DFT results

At the r2SCAN on HSE06 geometries level, Fe replacing Ga adjacent to Si replacing Ga in wurtzite GaN (charge +1, spin 5/2, about C1 symmetry, nucleus: Ga with 4 N at 1.94 to 1.96 Å, 3.2 Å from the atom with the most spin) (remark: the sign means little, as η is near 1) shows a ⁶⁹Ga quadrupolar coupling constant CQ of 3.21 MHz.
At the HSE06 level, an O vacancy adjacent to an O vacancy in β-Ga2O3 (charge +1, spin 1/2, on the O site with 3 Ga at a mean 1.91 Å and the O site with 3 Ga at a mean 1.87 Å, about C1 symmetry, nucleus: Ga with 5 O at 1.90 to 2.03 Å, 3.42 Å from the atom with the most spin) (remark: this charge is never the stable one) shows a ⁶⁹Ga quadrupolar coupling constant CQ of 26.4 MHz, a nuclear quadrupole coupling asymmetry η of 0.38, a site spin magnetisation (Voronoi-cell integration) of 0.033 electrons, a s-orbital spin population in the atom's PAW sphere of 0.003 electrons, a Np↑ − Np↓ in the atom's PAW sphere of 0.005 electrons and a d-projected spin magnetization within the atom's PAW sphere of 0.003 electrons.